DFT results

We ran r2SCAN on La$_{2}$Pd$_{3}$Au (space group Fmmm, no. 69) and found that its real relative permittivity (n² − k²) at 633 nm is 4.9 and its optical dielectric constant (imaginary part, 633 nm) is 16.

When BaNiRhSb2 (space group I-4m2) is calculated with r2SCAN, the real relative permittivity (n² − k²) at 633 nm is -0.59 and the optical dielectric constant (imaginary part, 633 nm) is 9.8.

When Au$_{6}$Zn$_{2}$Ge (space group C2/m, no. 12) is calculated with r2SCAN, the real relative permittivity (n² − k²) at 633 nm is -19 and the optical dielectric constant (imaginary part, 633 nm) is 15.

We ran r2SCAN on Sc$_{2}$MgAl (space group P4/mmm, no. 123) and found that its real relative permittivity (n² − k²) at 633 nm is -1.9 and its optical dielectric constant (imaginary part, 633 nm) is 24.

We ran r2SCAN on Ti$_{2}$Pd$_{8}$As (space group Immm, no. 71) and found that its real relative permittivity (n² − k²) at 633 nm is 7.3 and its optical dielectric constant (imaginary part, 633 nm) is 31.

We ran r2SCAN on Sr$_{2}$Au$_{15}$Sb$_{2}$ (space group R$\bar{3}$m, no. 166) and found that its real relative permittivity (n² − k²) at 633 nm is -9.1 and its optical dielectric constant (imaginary part, 633 nm) is 15.

When SrCaPd$_{5}$Ge$_{2}$ (space group P4/mmm, no. 123) is calculated with r2SCAN, the real relative permittivity (n² − k²) at 633 nm is -4.4 and the optical dielectric constant (imaginary part, 633 nm) is 16.

We ran r2SCAN on Nb$_{3}$InC (space group Cmcm, no. 63) and found that its real relative permittivity (n² − k²) at 633 nm is 2.9 and its optical dielectric constant (imaginary part, 633 nm) is 21.

We ran r2SCAN on La$_{2}$Cu$_{15}$Al$_{2}$ (space group R$\bar{3}$m, no. 166) and found that its real relative permittivity (n² − k²) at 633 nm is -11 and its optical dielectric constant (imaginary part, 633 nm) is 12.

We ran r2SCAN on PdPt$_{3}$ (space group I4/mmm, no. 139) and found that its real relative permittivity (n² − k²) at 633 nm is -24 and its optical dielectric constant (imaginary part, 633 nm) is 24.

When NiPt$_{6}$Si$_{2}$ (space group C2/m, no. 12) is calculated with r2SCAN, the real relative permittivity (n² − k²) at 633 nm is -9.5 and the optical dielectric constant (imaginary part, 633 nm) is 22.

We ran r2SCAN on Pd$_{2}$PtAg$_{2}$Au$_{2}$ (space group C2/m, no. 12) and found that its real relative permittivity (n² − k²) at 633 nm is -10 and its optical dielectric constant (imaginary part, 633 nm) is 18.

When YMgZn$_{4}$ (space group F$\bar{4}$3m, no. 216) is calculated with r2SCAN, the real relative permittivity (n² − k²) at 633 nm is -22 and the optical dielectric constant (imaginary part, 633 nm) is 29.

We ran r2SCAN on Y$_{2}$RuIrZn (space group Imm2, no. 44) and found that its real relative permittivity (n² − k²) at 633 nm is -0.19 and its optical dielectric constant (imaginary part, 633 nm) is 16.

When NbS2 (space group R-3m) is calculated with r2SCAN+rVV10, the real relative permittivity (n² − k²) at 633 nm is -0.49 and the optical dielectric constant (imaginary part, 633 nm) is 5.0.

When Pd$_{5}$Ag$_{2}$Zn (space group I4/mmm, no. 139) is calculated with r2SCAN, the real relative permittivity (n² − k²) at 633 nm is -9.5 and the optical dielectric constant (imaginary part, 633 nm) is 17.